{"compound": "Ag2CuAl2", "space_group": "#166", "method": "DFT-LDA", "density of states within about 0.2 eV of the Fermi energy [states/eV per atom]": 0.304}
{"compound": "TiAuZn2", "system": "film, in (110) orientation,, ≈9-Å-thick layer", "method": "rVV10", "density of states within about 0.2 eV of the Fermi energy [states/eV per atom]": 0.646}
{"compound": "NpAsS", "space_group": "#129", "system": "(100) face, 5.7-Å-thick slab", "method": "optB86b-vdW+SOC", "density of states within about 0.2 eV of the Fermi energy [states/eV per atom]": 1.497, "maximum atom-resolved spin moment [μ_B]": 3.165, "magnitude of the largest atomic orbital magnetic moment [μ_B]": 3.109}
{"compound": "AgCuTl2Cl6", "space_group": "#139", "system": "(100) face, 13.7-Å-thick slab", "method": "DFT (PBEsol)", "density of states within about 0.2 eV of the Fermi energy [states/eV per atom]": 0.232}